Simulation summary

| Formula | Functional | Remark | ΔE$_{rxn}$ (species adsorbed separately) [eV] |
|---|---|---|---|
| splitting of SiCl$_2$N(CH$_3$)$_2$* into N(CH$_3$)$_2$* and SiCl$_2$* on the silicon-terminated (021) face of ZrSi$_2$ (c the shortest axis, b the longest) | RPBE//rev-vdW-DF2 | not checked against measurements | -0.44 |